{"compound": "manganic fluoride (MnF3)", "space_group": "C2/c", "system": "temperature: 300", "method": "Boltzmann equation in r2SCAN+U", "κ_lat anisotropy ratio (max/min) at 300 K from BTE calculations using r2SCAN with a Hubbard U correction": 1.77, "mean phonon Γ/ω at 300 K (r2SCAN+U BTE) [%]": 3.0, "κ_C/(κ_P + κ_C) at T = 300 K (r2SCAN+U phonon BTE) [%]": 9}